Simulation summary

[r2SCAN] CdNi(CN)4 [I4/mmm]: volume = 19.1 Å³/atom
[r2SCAN] ZnCo2S4 [Fd-3m]: heat of formation = -0.65 eV/atom
[r2SCAN] cubic ZrC: D_calc = 6.56 g cm⁻³, energy above the lowest-energy combination of other phases = -65 meV atom⁻¹, cohesion energy = 7.65 eV/atom, Fermi-level density of states = 0.13 per eV per atom; vs lab value: density = 6.6 g/cm³ (cubic, 293 K), cohesive energy = 1530 kJ/mol (B1)
[r²SCAN+D4] C2I5Cl9 [P1]: heat of formation = -0.15 eV/atom
[PBE] Li3Bi [R3m]: volume = 20.6 Å³/atom
[PBE] EuPSe3 [P21/c]: calculated E_gap = 0.26 eV
[r2SCAN] Pb2InNbO6 [R3]: D_calc = 8.57 g cm⁻³, energy above the lowest-energy combination of other phases = 28 meV atom⁻¹, cohesion energy = 5.15 eV/atom
[PBE] CsCaSb [P4/nmm]: D_calc = 3.69 g cm⁻³, energy above the lowest-energy combination of other phases = -118 meV atom⁻¹, cohesion energy = 2.61 eV/atom
[PBE] Ti6SnBi [Pm-3], spin-paired calculation: bulk modulus B = 112 GPa
[r2SCAN] KAg2Bi [Cmmm]: D_calc = 5.63 g cm⁻³, energy above the lowest-energy combination of other phases = 176 meV atom⁻¹, cohesion energy = 2.29 eV/atom, Fermi-level density of states = 0.27 per eV per atom
[PBE] La3B12O2 [I4/mmm]: shear elastic modulus = 76 GPa, Young's modulus = 184 GPa
[r2SCAN] K6Ni2Sn5As7 [P3m1]: total magnetic moment per atom = 0.00 Bohr magnetons per atom